ZnSe/Hg0.1875Zn0.4375Cd0.375S on GaAs(001) / HSE06 with spin–orbit coupling / conduction band offset ΔEc (positive if lower in ZnSe) -0.713 eV / valence band offset ΔEv (positive if lower in Hg0.1875Zn0.4375Cd0.375S) 0.489 eV / computed band gap Eg of ZnSe 2.32 eV / computed band gap Eg of Hg0.1875Zn0.4375Cd0.375S 2.09 eV
tetragonal LaOF(100)/cubic InP(110) / r²SCAN+rVV10 with HSE06 band edges / valence band offset ΔEv (positive if lower in InP) -2.61 eV / conduction band offset ΔEc (positive if lower in InP) 2.40 eV
rock-salt KF(100)/cubic CdSe(100) / r²SCAN+rVV10 with HSE06 band edges / valence band offset ΔEv (positive if lower in CdSe) -3.58 eV / conduction band offset ΔEc (positive if lower in CdSe) 3.43 eV
α-Al(100)/tetragonal MoSi2(001) junction / r²SCAN+rVV10 / work of separation 2.46 J m⁻² / shortest film–substrate distance 2.43 angstrom / contact potential Vc -0.279 eV
rutile RuO2(100)/cubic LaRu2(110) junction / r²SCAN+rVV10 / work of separation 4.04 J m⁻² / shortest film–substrate distance 1.98 angstrom / contact potential Vc 3.06 eV
Cr7Zn2Se3S6 (P-31m, No. 162) / r²SCAN / computed bandgap 0.00 eV
Fm-3m TiN(100) on Cmc21 BaZnF4(010) / r²SCAN+rVV10 / shortest film–substrate distance 2.22 angstrom / dipole potential step across the interface 0.529 eV
InZnMgBiO6 (R3, No. 146) / r²SCAN / E_f -1.71 eV atom⁻¹